Simulation summary

We ran DD-PBE0 on HSE06 geometries on a pair made of a Ge-for-Zr substitution and a Ge-for-Zr substitution in m-O2Zr (charge +1, spin 1/2, about Ci symmetry, nucleus: Zr with 7 O at 2.02 to 2.72 Å, 2.72 Å from the atom with the most spin, mean of 2 alike) (remark: the isotropic part is numerically unsure by about 3 MHz; the isotropic part lacks core polarization) and found that its isotropic ⁹¹Zr hyperfine coupling a is 1.09 MHz. When a Rh-for-Hf substitution in ordered Hf0.5Zr0.5O2 (space group Pc) (polar orthorhombic phase, Hf and Zr in alternate (001) planes, charge 0, spin 1/2, about C1 symmetry, nucleus: Zr with 7 O at 2.08 to 2.30 Å, 3.65 Å from the atom with the most spin) is calculated with DD-PBE0 on HSE06 geometries (remark: hardly checked against measurements for such a metal; the isotropic part is numerically unsure by about 3 MHz; the isotropic part lacks core polarization), the isotropic ⁹¹Zr hyperfine coupling a is -6.73 MHz.